DFT results

ordered Mg0.5Zn0.25Cd0.25Se (Cm, #8) (+3% biaxial strain in the (010) plane) was studied in r2SCAN, where its first-shell Se bond distance (max.) equals 2.698 Å and its ε_zz (z normal to the (010) plane) equals -2.362 %.
Within r2SCAN, Sr2ZnO2Br2 (C2/m) (+0.5% biaxial strain in the (100) plane) is found to have a cell volume per atom of 22.1 Å^3/atom.
Ru3Ni (Pmm2) was studied in LDA, where its mean density of states in a window of roughly ±0.2 eV centred on E_F equals 0.969 states/eV per atom and its average electron speed at the Fermi level equals 3.670 10⁵ m/s.
Within evGW0@PBEsol, YSeO3F (P21/m, #11) (-1.5% uniaxial strain along [100]) is found to have a theoretical minimum vertical band gap of 6.878 eV.
Within rVV10, Zr3PtSe8 (P-3m1, #164) is found to have a mean density of states in a window of roughly ±0.4 eV centred on E_F of 0.190 states/eV per atom.
InFeB2O6 (R-3, #148) (-2% uniaxial strain along [11-20]) was studied in MACE-MPA-0 (machine-learned potential) (remark: not the ground state; without LO-TO splitting), where its maximum zone-center phonon frequency (no LO-TO splitting) equals 1155 cm-1.
Within rev-vdW-DF2, NbRuAl (P-6m2) is found to have a mean density of states in a window of roughly ±0.2 eV centred on E_F of 0.930 states/eV per atom and an average electron speed at the Fermi level of 3.744 10⁵ m/s.
PtCuAl2 (Cmme) was studied in PBEsol, where its lowest optical phonon frequency at Γ (imaginary shown as negative) equals 88.48 cm-1, its electron-phonon coupling constant λ equals 0.272 and its electronic mean free path at room temperature equals 14.55 nm.
Zr2AlN (R-3m, #166) (on the lattice of Zr2InN) was studied in OFR2, where its mean density of states in a window of roughly ±0.2 eV centred on E_F equals 0.405 states/eV per atom and its average electron speed at the Fermi level equals 4.250 10⁵ m/s.
Within rev-vdW-DF2, PdSnTe4 (C2/m) (on the lattice of PdSnSe4) is found to have a lowest optical phonon frequency at Γ (imaginary shown as negative) of 31.00 cm-1.
Within r2SCAN, hexagonal Mn3Ge (P63/mmc, #194) (+1.6% biaxial strain in the (0001) plane) is found to have an ε_zz (z normal to the (0001) plane) of -0.289 %.
ordered MgS0.2Te0.8 (I-4m2, #119) was studied in PBEsol, where its Δn (n_e − n_o) equals 0.018.
ordered Ca2Al1.5Ga0.5O5 (C2/m, #12) was studied in HSE06, where its density equals 3.721 g/cm³, its average nearest-neighbor distance ⟨d_NN⟩ equals 1.911 Å, its a-axis lattice constant equals 7.539 Å, its b equals 7.785 Å, its c equals 8.082 Å and its ∠(a, c) of the conventional cell equals 117.6 °.
Within PBEsol+DMFT, Sr2MnO2Cl2 (I4/mmm, #139) (+1.6% uniaxial strain along [001], other dimensions held) is found to have a largest screened d-shell local moment in the paramagnetic phase of 4.791 μB and a highest instantaneous on-site magnetic moment of the d electrons of 4.812 μB.
LiInO2 (I-42d, #122) was studied in PBEsol, where its bulk modulus equals 73 GPa.
SrAgSCl (P4/nmm) (-2.4% uniaxial strain along [001]) was studied in r2SCAN+D3(BJ)-ATM, where its cell volume per atom equals 22.5 Å^3/atom.